Computed values

We ran r2SCAN+rVV10 on La₂IrCl (R3̄m) and found that its reflectance (450 nm) is 35 %, its reflectance (550 nm) is 20 %, its reflectance (633 nm) is 28 % and its reflectance (650 nm) is 31 %. We ran DFT-r2SCAN on RhPdGe (F4̄3m) and found that its reflectance (450 nm) is 44 %, its reflectance (550 nm) is 52 %, its reflectance (633 nm) is 56 % and its reflectance (650 nm) is 56 %. When Y₈SiAs₄S₃ (R3̄m) is calculated with DFT-r2SCAN, the reflectance (450 nm) is 31 %, the reflectance (550 nm) is 27 %, the reflectance (633 nm) is 29 % and the reflectance (650 nm) is 29 %. We ran DFT-r2SCAN on Nb₃VRu₄ (P4/mmm) and found that its reflectance (450 nm) is 63 %, its reflectance (550 nm) is 60 %, its reflectance (633 nm) is 57 % and its reflectance (650 nm) is 57 %.